First-principles data

[DFT (r2SCAN)] Ba1 K2 O4 Si1 (space group Pmn21, no. 31): energy of formation = -2.65 eV/atom